First-principles data

Within r2SCAN+rVV10, rhombohedral graphite (C) (started as R-3m (form 1)) is found to have a K_0 of 167 GPa. When C (diamond, Fd-3m) is measured, the bulk modulus is 442 GPa (isothermal). Ba3Y2O5F2 (I4/mmm) was studied in SevenNet-0 (machine-learned potential), where its K_0 equals 85 GPa. Within SevenNet-0 (machine-learned potential), scandium indium nitride (Sc6InN7) (C2/m) is found to have a K_0 of 189 GPa. Within PET-OMat-S (machine-learned potential), vanadium chromium silicide (VCrSi2) (P2_1) is found to have a K_0 of 175 GPa. Sb3N5 (Cmcm) was studied in SevenNet-l3i5 (machine-learned potential), where its K_0 equals 151 GPa. Within MACE-MPA-0 (machine-learned potential), SnSi4Ge5 (R3m) is found to have a K_0 of 74 GPa. Within rev-vdW-DF2, PI3 (P6_3) is found to have a K_0 of 9 GPa. In4SeS3 (Pm) was studied in PET-OMAD-S+D3(BJ) (machine-learned potential), where its K_0 equals 48 GPa. In3As2Sb (Imm2) was studied in PBE+D3(BJ), where its K_0 equals 49 GPa. Within revPBE, PtMg2 intermetallic (Fm-3m) is found to have a K_0 of 65 GPa. Within PET-MAD-S 1.6 (machine-learned potential), platinum palladium silicide (PtPdSi2) (Cc) is found to have a K_0 of 162 GPa. Within LDA, diamond cubic Si (Fd-3m) is found to have a K_0 of 97 GPa. Measurements on Si (Fd-3m) find a bulk modulus of 99 GPa (experimental reference value). indium gallium aluminum nitride (InGaAlN3) (Cm) was studied in PBEsol, where its K_0 equals 172 GPa. Within PET-OMat-S (machine-learned potential), Fe2Co3PtNi2 intermetallic (Pmmm) is found to have a K_0 of 180 GPa. Within PBEsol, Be4SeTe3 (P-4m2) is found to have a K_0 of 64 GPa. Within PBE, Hf2Mo5N7 (C2/m) is found to have a K_0 of 236 GPa.